Calculated properties

According to r2SCAN+D4, the (100) surface plane of Cd2SeTe (space group P4/nmm, #129) (d_slab = 6.2 Å) has a work function of 4.91 eV.
According to DFT-LDA, a nanosheet of MnSnSe4 (space group P2/m, #10) (2-layer) has a work function of 5.88 eV.